Calculated properties

With optB88-vdW, we obtain for Ti replacing Hf (Ti$_{Hf}$) in Fe$_4$MoHf [F$\bar{4}$3m, #216] (sublattice concentration 1/4) (remark: doubtful: it includes the strain energy of another functional's geometry) a substitution energy of 0.04 eV. Calculations on Pb replacing Sn (Pb$_{Sn}$) in SnAuNi$_2$ [I4/mmm, #139] (sublattice concentration 1/8) with vdW-DF-C09 (remark: doubtful: it includes the strain energy of another functional's geometry) yield a substitution energy of 1.06 eV. Calculations on N substituting for B in CaB12Sn [Fm-3m] (1 in 48) with hybrid DFT (HSE06) yield a substitution energy of 2.29 eV. Calculations on Te substituting for S (6-fold site) in Nb3S4 [P63/m] (1 in 16) with DFT (r2SCAN) yield a substitution energy of 2.57 eV. Calculations on C replacing N (C$_{N}$) (site 1 of 4) in Al$_3$InN$_4$ [P2$_1$, #4] (sublattice concentration 1/16) with DFT-PBEsol yield a substitution energy of 4.74 eV. Calculations on Mn replacing Ti (Mn$_{Ti}$) in Heusler AlCu$_2$Ti (sublattice concentration 1/8) with MACE-MPA-0 (machine-learned potential) yield a substitution energy of 1.16 eV. Calculations on Sc substituting for Mg in MgMoF5 [C2/c] (1 in 4) with DFT-PBEsol (remark: not the ground state) yield a substitution energy of -0.56 eV. Calculations on Pt replacing Ru (Pt$_{Ru}$) in Ru$_2$Cl$_5$I [Amm2, #38] (sublattice concentration 1/8) with DFT-PBEsol (remark: doubtful: it includes the strain energy of another functional's geometry) yield a substitution energy of 0.65 eV. With PET-OMat-S (machine-learned potential), we obtain for Sb replacing Bi (Sb$_{Bi}$) in BiSrO$_2$Br [P2$_1$/m, #11] (sublattice concentration 1/6) a substitution energy of -0.31 eV. With DFT (r2SCAN), we obtain for Cu substituting for Zn in Sc2ZnO4 [Fd-3m] (1 in 4) a substitution energy of 2.73 eV. Calculations on Lu replacing Sc (Lu$_{Sc}$) in ZrAgScSe$_4$ [Imma, #74] (sublattice concentration 1/4) with r2SCAN+SOC (remark: doubtful: it includes the strain energy of another functional's geometry) yield a substitution energy of -0.26 eV. Calculations on In replacing Pd (In$_{Pd}$) in Al$_5$Pd [I4/mcm, #140] (sublattice concentration 1/8) with PET-OMat-S (machine-learned potential) yield a substitution energy of 3.91 eV.